| Crystal | Space group | Case | Functional | Remark | Result |
|---|---|---|---|---|---|
| amorphous In-Ga-Zn-O (In:Ga:Zn = 4:2:3) | - | In atom (bonded to 6 O; 3.47 Å from the defect) at interstitial H (charge -1; as a hydroxyl; nearest metals In at 2.6 Å, In at 2.8 Å, Zn at 2.8 Å, In at 2.9 Å and Zn at 3.0 Å) | r2SCAN | not checked against measurements; a learned potential made the glass; it may ionize in a larger cell; metals trap two of the electrons, and in HSE06 such forms are almost never as stable as charge +1; without the cell's charged background, about 0.2 eV higher per unit of positive charge; with the core hole its sign may differ | initial-state In 1s binding-energy shift (relative to its element's mean in the defect-free film) -0.06 eV; initial-state In 1s binding-energy shift (relative to the same atom without the defect) 0.09 eV |
| m-zirconia | - | carbon interstitial defect, charge +3, spin 1/2, about C1 symmetry, nucleus: C with 3 O at 1.35 to 1.39 Å and 3 Zr at 2.65 to 2.76 Å, part of the defect and with the most spin | PBEsol on HSE06 geometries | this charge is never the stable one | isotropic ¹³C hyperfine coupling a 380 MHz; axial ¹³C hyperfine coupling b (A∥ = a + 2b) 53.3 MHz; net spin on the atom (in its Voronoi cell) 0.524 electrons |
| HF-induced Si–Si bond scission in the silicon model cluster SiH(SiH3)(OH)–SiH3 in the aqueous phase | - | 3 further explicit waters, etchant at 1 mol/L, associative path | LC-ωPBE-D3(BJ)/SMD//B3LYP-D4 | this method missed its lab check | Gibbs energy barrier at 25 °C (largest rise from the reactants or any minimum reached first) 102.6 kJ/mol; log10 of the Eyring rate per bond in s⁻¹ (25 °C, 1 mol/L of etchant) -5.2 |
| gaseous Sc(nPr)Cl2 | - | - | PBE0-D3(BJ) | - | Sc-C distance (centre to ligand) 2.124 Å; Sc-Cl distance (centre to ligand) 2.308 Å; intrinsic atomic orbital charge on the central Sc 1.27 e; Bader charge on the central Sc 1.92 e |
| BaPd2Sb2 | P4/nmm, No. 129 | r2SCAN structure | r2SCAN | - | ballistic conductance per area (across the (001) plane) 0.171 ×10¹⁵ S/m²; ballistic conductance per area (across the (100) plane) 0.517 ×10¹⁵ S/m²; ballistic conductance per area (across the (110) plane) 0.517 ×10¹⁵ S/m²; ballistic conductance per area (across the (101) plane) 0.482 ×10¹⁵ S/m²; ballistic conductance per area (across the (111) plane) 0.496 ×10¹⁵ S/m² |
| amorphous SiO2 with 4.1 OH/nm² | - | Mo(CO)6 adsorbed on a full inhibitor layer of pivalic acid (bound by tBuCOOH + OH* → C5H9O2* + H2O; 2.8 per nm²), 1.45 nm² cell | r2SCAN+rVV10 | not checked against measurements; one patch of a glass that a learned potential made; the slab has a lower form | molecular adsorption energy (negative if bound) -0.55 eV |
| gas-phase dissociation Al(vinyl)3 → Al(vinyl)2 + C2H3 | - | - | B2GP-PLYP-D3(BJ)//ωB97X-D3(BJ) | not checked against measurements | bond dissociation energy at 0 K 3.92 eV |
| bare W(110) | - | MoO2Cl2 adsorbed on a full inhibitor layer of butanethiol (bound by BuSH → C4H9* + S* + ½ H2; 2.7 per nm²), less one molecule per cell,, 1.48 nm² cell, gas at 10 Pa | transition-state theory on rev-vdW-DF2//r2SCAN+rVV10 | not checked against measurements; with estimated vibrations | log10 of the equilibrium fractional coverage by the intact molecule, ignoring reactions (400 °C) 0.0 |
| Ir(111): CCHCHCHCHC* → 2 CHCHC* | - | - | rev-vdW-DF2 | not checked against measurements | reaction energy (each species adsorbed separately) 0.52 eV |
| aqueous-phase [SbF4(H2O)]− | - | distorted square pyramidal, singlet | ωB97M-V/SMD//B3LYP-D4 with no outer waters | - | intrinsic atomic orbital charge on Sb 1.75 e; mean intrinsic atomic orbital charge per F ligand -0.71 e; intrinsic atomic orbital charge on the water ligand 0.07 e; intrinsic atomic orbital charge on the most positive H 0.419 e |
| H-covered Si(001)-2×1, strained by −3.0% in its plane | - | neutral Pb atom on Si's site, 2.22 nm² cell | r2SCAN+rVV10 | its k-points omit Γ, so the gap may be too wide | highest occupied level of the slab (with Pb in the top atomic layer, relative to vacuum) -4.88 eV; lowest unoccupied level of the slab (with Pb in the top atomic layer, relative to vacuum) -3.75 eV; highest occupied level of the slab (with Pb in the second atomic layer, relative to vacuum) -4.87 eV; lowest unoccupied level of the slab (with Pb in the second atomic layer, relative to vacuum) -3.74 eV |
| Rh(111)/Si-terminated 3C-SiC(111) coincidence interface containing Ti | - | one solute atom per 0.75 nm², matched at 4:3 surface cells, rotated by 30°, SiC strained by 0.7% and 0.7% | r2SCAN | not checked against measurements; an idealized interface, with no sites tried inside the SiC; the conductor would break within itself first | free-surface segregation energy from a substitutional site in bulk Rh (negative if bound) (solute on the Rh fracture surface) -0.43 eV |
| bare Ru(0001) | - | reaction Ta(NMe2)5 → Ta(NMe2)4* + NMe2* (Ta(NMe2)5 = pentakis(dimethylamido)tantalum) at a full inhibitor layer of aniline (bound by aniline → C6H6N* + ½ H2; 1.9 per nm²), less one molecule per cell,, 1.57 nm² cell | rev-vdW-DF2//r2SCAN+rVV10 | not checked against measurements; an unconfirmed saddle | transition-state energy (relative to the separated reactants) -0.19 eV; activation barrier (from the adsorbed state) 0.88 eV; shift of the transition-state energy by the inhibitor (inhibited less uninhibited surface, each at its best site) 1.41 eV |
| (Ga, Nb):Hf0.5Zr0.5O2, antipolar orthorhombic Pbca, Ga/(all cations) = 12.5%, Nb/(all cations) = 12.5% | - | stress-free, one quasi-random Hf12Zr12Ga4Nb4O64 cell | r2SCAN+rVV10 | - | volume per cation site 32.34 Å³ |
| V_OH defect (one H inside an O vacancy) in a-In-Ga-Zn-O with In:Ga:Zn = 3:2:1 | - | charge -1, with H bonded to Ga at 1.57 Å, In at 2.27 Å, and 2.40 Å from the nearest O | r2SCAN | a learned potential made the glass; this method's wavenumbers just missed their lab check | highest harmonic wavenumber of H 1905 cm-1; Bader charge of H -0.46 e |
| a-InGaZnO4 | - | reaction Ga-O + H2 → Ga-H + H-O of one molecule with one Ga-O bond, at one 1.89 Å bond picked for a low transition state, with the attacked Ga bonded to 5 O, and the leaving O to 2 Ga and 1 Zn at angles of 96° and 149° to the bond | PBE0-D3(BJ) on r2SCAN+rVV10 geometries | a learned potential made the glass | calculated gap of the cell at Γ (before the molecule comes) 3.24 eV; calculated gap of the cell at Γ (with the molecule beside it, before it reacts) 3.42 eV |
| an intermediate of the gas-phase reaction Al(CH3CH(CH3)O)(CH3)2 + SiH(OSiH3)3 → Al(Si(OSiH3)3)(CH3)2 + CH3CH(CH3)OH | - | singlet, whose only reacting bonds are the old Al-O and the new H-O; second reactant: a molecular model of a hydride; surface modeled: silica | ωB97X-D3(BJ) | - | entropy at 298 K and 1 bar relative to the separated reactants -215.2 J/(mol K); Al-O distance (additional bond between the two reactants) 1.85 Å; Al-O Mayer bond order (additional bond between the two reactants) 0.65; total Hirshfeld charge on the first reactant's atoms 0.18 e |
| FeSi-type PdGa | - | r2SCAN structure | LAK + Boltzmann transport with a constant mean free path | the same calculation in r2SCAN missed its lab check | apparent carrier density from the size of the mean Hall coefficient at 295 K 1.08 ×10²² cm⁻³; Hall mobility at 295 K per nm of mean free path 3.66 cm²/(V s) |
| slab model of the orthorhombic Pca21 Hf0.5Zr0.5O2 (101) surface (free-standing, 8 cation layers) | - | polar axis c, Hf and Zr in alternate planes, bare | one-shot HSE06 on r2SCAN+rVV10 orbitals and geometries | not checked against measurements; the k-mesh can miss a band edge | ionisation energy (polarization's positive face) 5.34 eV; ionisation energy (polarization's negative face) 7.46 eV; electron affinity (polarization's positive face) 1.45 eV; electron affinity (polarization's negative face) 3.57 eV; calculated band gap (counting any surface states) 3.89 eV |
| polar orthorhombic (Pca21) HfO2 with Dy on 6.25% of the cation sites and compensating vacancies on 1.56% of the O sites | - | stress-free, one quasi-random Hf30Dy2O63 cell, lowest unconstrained path found for polarization reversal in 32 formula units | r2SCAN | not checked against measurements | switching barrier 55.4 meV per formula unit |
| bare Mo(110) | - | reaction MoCp2H2 → MoH(C5H5)2* + H* (MoCp2H2 = bis(cyclopentadienyl)dihydridomolybdenum) at a full inhibitor layer of acetic acid (bound by AcOH → C2H3O* + O* + ½ H2; 3.9 per nm²), 1.54 nm² cell | r2SCAN+rVV10 | not checked against measurements; a spectator ligand has slipped on or left its metal | reaction energy (from the separated reactants to the adsorbed products) -0.51 eV |
| Ni(NO)(ads) → Ni(ads) + NO(ads) on Ni(111) | - | - | optB88-vdW//rev-vdW-DF2 | the same calculation in rev-vdW-DF2 missed its lab check; a ligand is bound by another atom than usual | activation barrier from the adsorbed reactant 0.18 eV |
| rutile phase of TiO2 | - | (100) film strained 25% of the way to the lattice of WO2, space group Pnnm, the ideal rutile cell's axes | PBEsol on r2SCAN+rVV10 geometries | not checked against measurements | mean Born effective charge of Ti along a 6.07 e; mean Born effective charge of Ti along b 6.26 e; mean Born effective charge of Ti along c 7.68 e; mean Born effective charge of O along a -3.03 e; mean Born effective charge of O along b -3.13 e; mean Born effective charge of O along c -3.84 e |
| gas-phase reaction Ni(CO)3(PF3) → Ni(CO)3 + PF3 | - | - | r2SCAN-D4//PBE0-D3(BJ) | this method missed its lab check | bond dissociation enthalpy at 298 K 129.1 kJ/mol |
| zinc-blende ZnSe | F-43m | interstitial Cr, in the growth that favours it most, with chemical potentials relative to the elements of 0 eV for Cr | r2SCAN with HSE06 band edges | a lower state may be missing; not checked against measurements | formation energy with Fermi level at valence band top (charge +2) -0.27 eV; formation energy with Fermi level at valence band top (charge +1) 0.48 eV; formation energy with Fermi level in mid gap 1.69 eV |
| amorphous In-Ga-Zn-O (In:Ga:Zn = 2:1:1) | - | O atom (bonded to 1 In, 1 Ga and 1 Zn; 2.92 Å from the defect) at interstitial H (charge +1; as a hydroxyl; nearest metals In at 2.6 Å, Ga at 2.6 Å, In at 2.6 Å, Ga at 2.6 Å and In at 2.9 Å) | HSE06 on r2SCAN geometries | such values missed their lab check; a learned potential made the glass; includes a lasting rearrangement of the glass | quadrupole coupling C_Q of ¹⁷O 6.37 MHz |
| a-InGaZnO (In:Ga:Zn = 1:4:1) with one O atom replaced by N | - | at an O site originally bonded to Ga at 1.82 Å, Zn at 1.96 Å, In at 2.08 Å | HISS | a learned potential made the glass; not checked against measurements, and a related check on crystals missed; one site in one model | transition level below conduction band (+1/-1) 1.26 eV; transition level above valence band (+1/-1) 2.44 eV |
| W(CO)6* on rutile TiO2(110) chlorinated with 2.6 on-top and 2.6 bridging Cl per nm² | - | coverage 0.87 per nm², intact | RPBE-D3//r2SCAN+rVV10 | not checked against measurements; depends on the slab's thickness | adsorption energy (negative if bound) -0.66 eV |
| gaseous BH(AsH3) | - | name: (arsine)hydridoboron | binary-encounter-Bethe (BEB) theory on Hartree-Fock orbitals with an ωB97M-V threshold | not checked against measurements; a ground state's spin is unsure; a species has a lower, rearranged form | electron-impact ionization rate coefficient (Maxwellian electrons, kT = 2 eV) 8.7e-16 m³/s; electron-impact ionization rate coefficient (Maxwellian electrons, kT = 3 eV) 4.2e-15 m³/s; electron-impact ionization rate coefficient (Maxwellian electrons, kT = 5 eV) 1.8e-14 m³/s; electron-impact ionization rate coefficient (Maxwellian electrons, kT = 10 eV) 7.2e-14 m³/s |
| 4H-silicon carbide | - | substitutional chromium impurity at the silicon site, 4H polytype, charge -1, spin 3/2, on the quasi-cubic site of Si, about Cs symmetry, nucleus: Si with 4 C at 1.86 to 1.90 Å, 3.05 Å from the atom with the most spin, mean of 2 alike | r2SCAN on HSE06 geometries | - | net spin on the atom (in its Voronoi cell) 0.007 electrons |
| the aqueous equilibrium [Pt(NH3)2(H2O)2]²⁺ ⇌ [Pt(NH3)2(OH)(H2O)]⁺ + H⁺ | - | - | ωB97M-V/SMD//B3LYP-D4 with 12 explicit outer waters plus a DLPNO-CCSD(T) correction found without them | the same calculation in ωB97M-V/SMD missed its lab check; the method's mean absolute error on like measurements is 1.9 log units | pKa at 25 °C 4.1 |
| CuAl2 (copper dialuminide) | I4/mcm, No. 140 | freestanding 0.99 nm thick membrane with (110) surface orientation, made, 9 atomic layers, both faces Al-terminated and cut 1.35 Å above the next Al layer, with 4.9 F atoms/nm² adsorbed in an ordered layer on the top face, 300 K, current along [1-1-1] | r2SCAN | not checked against measurements | ballistic conductance per width (Fermi level shifted by -0.2 eV) 7.78 G₀/nm; ballistic conductance per width (Fermi level shifted by -0.1 eV) 7.71 G₀/nm; ballistic conductance per width (Fermi level shifted by +0.1 eV) 6.72 G₀/nm; ballistic conductance per width (Fermi level shifted by +0.2 eV) 6.32 G₀/nm |